DFT results

AuPS2 in Cm by r²SCAN+rVV10 -> exfoliation energy 24.2 meV/Å², exfoliation energy 93 meV/atom, layer step in vacuum level 1.07 eV, layer thickness between outermost nuclei 3.36 Å
MnS2 in P21/m by r²SCAN+rVV10 -> exfoliation energy 19.1 meV/Å², exfoliation energy 61 meV/atom, exfoliation energy from a better stacking 19.5 meV/Å², layer ionisation energy 5.95 eV, layer electron affinity 5.32 eV
TiSbTe4 in C2/m by r²SCAN+rVV10 -> exfoliation energy 20.1 meV/Å², exfoliation energy 96 meV/atom, layer states at Fermi level 0.31 per eV per atom, layer work function 5.26 eV, layer thickness between outermost nuclei 3.47 Å
Sn2TeSe3 in Pm by r²SCAN+rVV10 -> exfoliation energy 17.3 meV/Å², exfoliation energy 76 meV/atom, layer step in vacuum level 0.25 eV